{"compound": "Pd2AgAu", "space_group": "Fm-3m, no. 225", "method": "DFT (PBEsol)", "shear modulus (Hill average) [GPa]": 32.64, "Young's modulus (Hill average) [GPa]": 91.99, "elastic constant C11 [GPa]": 171.8, "elastic constant C12 [GPa]": 167.8, "elastic constant C44 [GPa]": 99.34, "Poisson's ratio (Hill average)": 0.409}
{"compound": "Sn2GeSeTe2", "space_group": "P-3m1, no. 164", "method": "BLYP", "shear modulus (Hill average) [GPa]": 26.80, "Young's modulus (Hill average) [GPa]": 64.85, "elastic constant C11 [GPa]": 70.85, "elastic constant C12 [GPa]": 16.91, "elastic constant C13 [GPa]": 24.17}